Task: estimate the r2SCAN result for PtCo$_{3}$ [Pmmn].
Answer: interband contribution to ε$_{2}$ at 3 eV 15 and interband contribution to ε$_{2}$ at 5 eV 6.8